{"compound": "TiCoCuAl", "space_group": "No. 47", "method": "LAK", "calculated bandgap energy [eV]": 0.00}
{"compound": "WCo7", "space_group": "No. 123", "method": "r2SCAN", "remark": "doubtful: it includes the strain energy of another functional's geometry", "formation energy from the elements [eV per atom]": 0.10}
{"compound": "CdHgSeTe", "space_group": "No. 156", "system": "-1.5% uniaxial strain along [0001], other dimensions held", "method": "PBEsol", "total energy per atom referenced to zero strain [meV/atom]": 1.847, "stress along the uniaxial loading direction (positive for tension) [GPa]": -1.150}
{"compound": "PbSrTi2O6", "space_group": "No. 99", "measured": "Pb0.5Sr0.5TiO3 (alloy): optical gap 3.55 eV (film)", "method": "PBEsol0", "calculated bandgap energy [eV]": 3.96}
{"compound": "AlB5N4P2", "space_group": "P3m1", "method": "rev-vdW-DF2", "cell volume per atom [Å3/atom]": 11.6}
{"compound": "PtCu2", "space_group": "No. 164", "method": "r2SCAN", "density of states N(E) averaged over approximately E_F ± 0.2 eV [states/eV per atom]": 0.352, "⟨v_F⟩ [10⁵ m/s]": 8.420}
{"compound": "Cs3GaCl6", "space_group": "No. 225", "method": "HSE06@PBE", "calculated bandgap energy [eV]": 5.20}
{"compound": "PbSi3C2Ge2", "space_group": "No. 156", "system": "at 12 GPa", "method": "PBEsol", "density of states N(E) averaged over approximately E_F ± 0.2 eV [states/eV per atom]": 0.179}
{"compound": "WMoO6", "space_group": "No. 38", "system": "+1.5% uniaxial strain along [010]", "method": "PBE", "static dielectric constant κ": 59.4}
{"compound": "ScGa2AlN4", "space_group": "P-42m", "method": "PBE", "elastic stiffness constant C13 [GPa]": 133.0, "elastic stiffness constant C33 [GPa]": 219.8, "elastic stiffness constant C44 [GPa]": 104.3, "ν_VRH": 0.303, "v_L (polycrystal) [km s⁻¹]": 7.607, "shear sound speed (polycrystalline) [km s⁻¹]": 4.047}
{"compound": "HfNb2MoSi4", "space_group": "No. 47", "system": "at 10 GPa", "method": "PBE", "density of states N(E) averaged over approximately E_F ± 0.2 eV [states/eV per atom]": 0.523}
{"compound": "Fe2CoPtB2", "space_group": "No. 28", "method": "PET-OMat-S (machine-learned potential)", "remark": "without LO-TO splitting", "ω_max(Γ) [cm⁻¹]": 524}
{"compound": "TiSiC2", "space_group": "No. 156", "system": "+2% biaxial strain in the (0001) plane, other dimensions held", "method": "r2SCAN", "softest optical mode frequency at q = 0 (negative if unstable) [cm⁻¹]": 78.75, "orientationally averaged electronic relative permittivity ε_r,∞": 11.22, "directionally averaged long-wavelength refractive index": 3.349}
{"compound": "Hg6SSe4Te", "space_group": "No. 156", "method": "MACE-MPA-0 (machine-learned potential)", "cell volume per atom [Å3/atom]": 31.4}
{"compound": "BiTaSe4", "system": "2D slab, +1% uniaxial strain in its plane, at right angles to a shortest lattice vector, other dimensions held", "method": "MS2", "density of states N(E) averaged over approximately E_F ± 0.2 eV [states/eV per atom]": 0.276}
{"compound": "SnGeSb2Te5", "space_group": "No. 8", "method": "LAK", "remark": "doubtful: it includes the strain energy of another functional's geometry", "formation energy from the elements [eV per atom]": 0.00}